| Formula | Space group | Case | Theory | Remark | Result |
|---|---|---|---|---|---|
| CTa2 | P-3m1 | migration of the Ni interstitial | HSE06 on r²SCAN geometries | not checked against measurements; a hybrid on so coarse a k-mesh is unreliable in a metal | migration barrier (within the (001) plane) 2.78 eV |
| diffusion of the interstitial N along the (211) twin boundary in θ-CuAl2 | - | - | RPBE | not checked against measurements | migration barrier (along [01-1]) 1.45 eV; migration barrier (in the plane, perpendicular to [01-1]) 1.45 eV; migration barrier in the easiest direction minus the bulk's -0.04 eV; migration barrier in the easiest direction minus the bulk's, plus the segregation energy -0.29 eV |
| polar orthorhombic HfO2 | Pca2_1 | migration of the Li interstitial, path: the lowest for long-range travel along one line, charge +1 | DFT-r2SCAN | not checked against measurements | migration barrier 1.16 eV; migration volume (positive if pressure raises the barrier) 0.1 Å³; slope of the migration barrier with tensile biaxial strain in the (001) plane 0 meV/%; slope of the migration barrier with tensile strain under uniaxial stress along [100] -6 meV/% |
| Al2Ti | Cmmm | Ti vacancy, with the a axis shorter than b | DFT-r2SCAN | this method missed its lab check on diffusion in compounds; a lower path may exist; uses lower magnetic states in which it wasn't relaxed | migration barrier (along c) 3.44 eV; activation energy of diffusion, formation plus migration (along c, stoichiometric crystal at 300 °C) 4.85 eV; migration barrier counted from the lowest metastable state on its path (along c) 2.45 eV |
| CTi | Fm-3m | Cu diffusion via vacancies, Ti-site substitutional–vacancy pair, vacancy also on the Ti site | DFT-r2SCAN | not checked against measurements; a lower path may be missing; activation energies built on it missed their lab check | migration barrier (along [111]) 4.35 eV; upper bound on the migration barrier (in all three dimensions) 4.36 eV; top of the highest hop in which the guest moves (above the lowest guest-vacancy pair) 2.50 eV |
| surface vacancy on fcc Al(111) | - | larger supercell (150 sites), unreconstructed surface | DFT-r2SCAN | this method missed its lab check on pure metals' adatoms | migration barrier 0.59 eV |
| Cu | Fm-3m | lattice vacancy (V_Cu) | DFT-r2SCAN | this method missed its lab check on diffusion in compounds, but not in pure metals | migration barrier 0.81 eV; activation energy of diffusion, formation plus migration 1.96 eV |
| Al adatom on the Al/Ni-terminated (110) surface of CsCl-type NiAl | - | non-reconstructed surface | DFT-PBEsol | the same calculation in r2SCAN missed its lab check on pure metals' adatoms | migration barrier (along [001]) 0.39 eV; activation energy of diffusion, formation plus migration (along [001], stoichiometric crystal at 300 °C) 1.57 eV; migration barrier (across [001]) 0.60 eV; activation energy of diffusion, formation plus migration (across [001], stoichiometric crystal at 300 °C) 1.78 eV |
| NTa | P-6m2 | Al diffusion via vacancies, Ta-site substitutional–vacancy pair, vacancy also on the Ta site | DFT-r2SCAN | not checked against measurements; a structure wasn't relaxed in its final electronic state; activation energies built on it missed their lab check | migration barrier (within the (001) plane) 3.41 eV; upper bound on the migration barrier (in all three dimensions) 4.37 eV; top of the highest hop in which the guest moves (above the lowest guest-vacancy pair) 1.20 eV |
| Al3Sc | Pm-3m | Rh migration by the vacancy mechanism, on Al's site, paired with a vacancy of Al | RPBE on r²SCAN geometries | not checked against measurements; activation energies built on it missed their lab check | migration barrier (in all three dimensions) 1.46 eV; top of the highest hop in which the guest moves (above the lowest guest-vacancy pair) 1.46 eV |
| fcc Rh | - | diffusion of Rh-site W via Rh vacancies, path: the lowest for long-range travel | DFT-r2SCAN | - | migration barrier 2.27 eV |
| the Ta adatom on Si-terminated C40 TaSi2(10-10) | - | top atoms shifted to the lowest form found in the cut's own cell | RPBE | the same calculation in r2SCAN missed its lab check on pure metals' adatoms; its lowest form is Ta on Si's site plus Si adatom; a lower path may exist; may not be converged with the cell's size; this form of the face wouldn't be stable in equilibrium | migration barrier (along [010]) 1.42 eV; activation energy of diffusion, formation plus migration (along [010], stoichiometric crystal at 300 °C) 2.96 eV; saddle-point energy relative to the unreconstructed defect (along [010]) 0.85 eV |
| diffusion of the Co vacancy along the coincidence interface of Si-terminated CoSi2(111) with Ta-terminated WC-type TaN(0001) | - | 7:12 coincidence cell, rotation angle 10.9°, TaN strained by -2.2% and -2.2% | DFT-PBEsol | the same calculation in r2SCAN missed its lab check; an idealized interface | migration barrier (along [-101]) 2.98 eV; migration barrier (along [1-21]) 2.98 eV; migration barrier in the easiest direction minus the bulk's 0.43 eV; migration barrier in the easiest direction minus the bulk's, plus the segregation energy -0.25 eV |
| Al4Ca | I4/mmm | vacancy on the Al sublattice (V_Al) | DFT-r2SCAN | this method missed its lab check on diffusion in compounds | migration barrier (in the basal plane) 0.14 eV; activation energy of diffusion, formation plus migration (in the basal plane, stoichiometric crystal at 300 °C) 0.81 eV; migration barrier (along c) 0.33 eV; activation energy of diffusion, formation plus migration (along c, stoichiometric crystal at 300 °C) 1.01 eV |
| wurtzite BeO | P63mc | N migration by the vacancy mechanism, path: the lowest for long-range travel within one plane, on O's site, paired with a vacancy of O, charge +1 | DFT-PBEsol | not checked against measurements | migration barrier 2.43 eV |
| MoN | Pnma | Ag diffusion via vacancies, replacing molybdenum, paired with a molybdenum vacancy, with b < c < a | optB86b-vdW on r²SCAN geometries | not checked against measurements; the perfect host can distort, which makes this less sure; a structure wasn't relaxed in its final electronic state; activation energies built on it missed their lab check | migration barrier (along [010]) 3.01 eV; upper bound on the migration barrier (within the (100) plane) 3.09 eV; upper bound on the migration barrier (in all three dimensions) 3.46 eV; top of the highest hop in which the guest moves (above the lowest guest-vacancy pair) 0.14 eV |
| zinc-blende GeSi | - | migration of the S interstitial, an ordered alloy, path: the lowest for long-range travel, charge 0 | DFT-PBEsol | not checked against measurements | migration barrier 1.35 eV |
| wurtzite AlN | P6_3mc | diffusion of Al-site Ca via Al vacancies, path: the lowest for long-range travel within one plane, charge -4 | DFT-PBEsol | the pair may not be bound; not checked against measurements | migration barrier 2.41 eV; migration volume (positive if pressure raises the barrier) -1.2 Å³; slope of the migration barrier with tensile biaxial strain in the (001) plane 76 meV/%; slope of the migration barrier with tensile strain under uniaxial stress along [100] (minimum over orientations) -55 meV/%; slope of the migration barrier with tensile strain under uniaxial stress along [100] (maximum over orientations) 130 meV/% |
| vacancy left by removing one Pd atom from the Pd/Si-terminated (10-10) surface of Fe2P-type Pd2Si | - | ideal surface with the energetically preferred termination | RPBE | the same calculation in r2SCAN missed its lab check on pure metals' adatoms; a lower path may exist; the crystal distorts easily, so it may depend on the cell | migration barrier (across [001]) 1.29 eV; activation energy of diffusion, formation plus migration (across [001], stoichiometric crystal at 300 °C) 1.59 eV |
| diffusion of the pair of substitutional Ge and a vacancy on Si sites in bulk diamond-cubic Si | - | q = 0 | DFT-PBEsol | not checked against measurements | migration barrier 0.34 eV |
| diamond-cubic Ge | Fd-3m | Zn migration by the interstitial mechanism, path: the lowest for long-range travel, charge +2 | DFT-PBEsol | - | migration barrier 0.21 eV |
| 4H-CSi | - | migration of the Al interstitial, path: the lowest for long-range travel within one plane, charge +3 | DFT-r2SCAN | not checked against measurements | migration barrier 2.46 eV; migration volume (positive if pressure raises the barrier) 1.4 Å³; slope of the migration barrier with tensile biaxial strain in the (001) plane 70 meV/%; slope of the migration barrier with tensile strain under uniaxial stress along [100] (minimum over orientations) -3 meV/%; slope of the migration barrier with tensile strain under uniaxial stress along [100] (maximum over orientations) 63 meV/% |
| CaSi2 | R-3m | vacancy on the Ca sublattice (V_Ca) | DFT-PBEsol | the same calculation in r2SCAN missed its lab check on diffusion in compounds; a lower path may exist | migration barrier (along c) 5.21 eV; activation energy of diffusion, formation plus migration (along c, stoichiometric crystal at 300 °C) 6.24 eV |
| HfSiO4 | I41/amd | P migration by the interstitial mechanism, path: the lowest for long-range travel along one line, charge -1 | DFT-PBEsol | not checked against measurements | migration barrier 0.85 eV; migration volume (positive if pressure raises the barrier) -1.2 Å³; slope of the migration barrier with tensile biaxial strain in the (001) plane -33 meV/%; slope of the migration barrier with tensile strain under uniaxial stress along [100] (minimum over orientations) -49 meV/%; slope of the migration barrier with tensile strain under uniaxial stress along [100] (maximum over orientations) 18 meV/% |